Calculated properties

CsAu3Ga2 in Pnma
functional: r2SCAN
E_f: -0.35 eV per atom

LaCdO in P4/nmm
functional: r²SCAN, harmonic
r2SCAN frequency of the lowest optical mode at Γ (negative values denote imaginary frequencies): 45 cm⁻¹
maximum Γ-point phonon frequency ω_max (r²SCAN, no non-analytic term correction): 428 cm⁻¹
lowest r2SCAN vibrational frequency among modes that double the unit cell (negative for an imaginary mode): -5 cm⁻¹
maximum phonon frequency (r2SCAN): 517 cm⁻¹